Simulation summary

PBEsol predicts that GaSc2Y3N6 in Pmm2, #25 has a formation energy of -1.6 eV/atom.

HSE06 predicts that HgLiKAs in R3m, #160 (remark: doubtful: it includes the strain energy of another functional's geometry) has a formation energy of -0.3 eV/atom.

PET-OMat-S+D3(BJ) (machine-learned potential) predicts that Zn5STe4 in Imm2 has a formation energy of -0.5 eV/atom.

HSE06 gives AlGaMg6 in P4/mmm, #123 a formation energy of 0.0 eV/atom.

r²SCAN gives RbCs3OBr2 in Immm, #71 a formation energy of -1.7 eV/atom.

PBEsol gives Y2BaN2 in I4/mmm, #139 a formation energy of -1.2 eV/atom.

SevenNet-0 (machine-learned potential) gives BaSiOSe2 in P212121, #19 a formation energy of -1.9 eV/atom.

WC gives Ge4SiC5 in Cm (remark: doubtful: it includes the strain energy of another functional's geometry) a formation energy of 0.6 eV/atom.

BEEF-vdW predicts that Pd3ScIn2 in P4/mmm, #123 has a formation energy of -0.6 eV/atom.

HSE06 predicts that Al2CoSr in P21/m, #11 has a formation energy of -0.1 eV/atom.

r²SCAN predicts that Cu2AgFrS2 in C2/c, #15 (P-1 ordering) has a formation energy of -0.6 eV/atom.

MS0 gives MoVHf3C5 in Cm, #8 (remark: doubtful: it includes the strain energy of another functional's geometry) a formation energy of -0.5 eV/atom.